First-principles data

Task: estimate the HSE06 hybrid DFT result for Ruddlesden-Popper Ba2ZrS4.
Answer: mean mass of the heavier carrier in HSE06 0.973 mₑ